DFT results

[r2SCAN+rVV10 shifted to the HSE06 gap] TlCaPuBr6 [P-31c]: n_⊥c (λ = 589 nm) = 1.81, refractive index along the c axis at 589 nm = 1.79
[r2SCAN+U shifted to the HSE06 gap] Fe2Li4O5 [Cmmm]: index of refraction for a-polarized light (589 nm) = 2.13, real part of the refractive index for E ∥ b at 589 nm = 2.07, refractive index along the c axis at 589 nm = 2.18
[r2SCAN shifted to the HSE06 gap] CsBrF2 [Pnma]: index of refraction for a-polarized light (589 nm) = 1.67, real part of the refractive index for E ∥ b at 589 nm = 1.49, refractive index along the c axis at 589 nm = 1.63
[r2SCAN+U shifted to the HSE06 gap] VTaLi4O6 [C2]: refractive index along the c axis at 589 nm = 1.91, n (λ = 589 nm, E nearly ⊥ bc) = 2.02, refractive index for 589 nm light polarised at an angle of 3° to the b-axis = 2.04
[r2SCAN+rVV10 shifted to the HSE06 gap] C2H5N3S2 [P2_1]: principal refractive index at 589 nm (34° from a) = 1.74, refractive index (589 nm, 35° from c) = 2.11, real part of the refractive index for E ∥ b at 589 nm = 2.29
[r2SCAN shifted to the HSE06 gap] Ca3C3Se [P3m1]: n_⊥c (λ = 589 nm) = 2.35, refractive index along the c axis at 589 nm = 3.20
[r2SCAN shifted to the HSE06 gap] CaSrNBr [R3m]: n_⊥c (λ = 589 nm) = 2.19, refractive index along the c axis at 589 nm = 2.22
[r2SCAN shifted to the HSE06 gap] TlScSe2O8 [C2/m]: real part of the refractive index for E ∥ b at 589 nm = 1.77, n (λ = 589 nm, E nearly ⊥ bc) = 1.78, refractive index (589 nm, 4° from c) = 1.81
[r2SCAN+U shifted to the HSE06 gap] NaSc2UO6 [R3]: n_⊥c (λ = 589 nm) = 2.05, refractive index along the c axis at 589 nm = 2.01
[r2SCAN+rVV10 shifted to the HSE06 gap] PtGeS4 [C2/m]: principal refractive index at 589 nm (32° from a) = 3.35, refractive index (589 nm, 21° from c) = 3.77, real part of the refractive index for E ∥ b at 589 nm = 3.88
[r2SCAN shifted to the HSE06 gap] YbBaSi4N7 [P6_3mc]: n_⊥c (λ = 589 nm) = 2.06, refractive index along the c axis at 589 nm = 2.05
[r2SCAN shifted to the HSE06 gap] Ag5TlF6 [C2/m]: n (λ = 589 nm, E nearly ⊥ bc) = 2.07, refractive index (589 nm, 3° from c) = 2.11, real part of the refractive index for E ∥ b at 589 nm = 2.12